Computed values

According to RPBE, rhombohedral NbTaC (space group R3m) has a V/N of 14.4 Å³ per atom.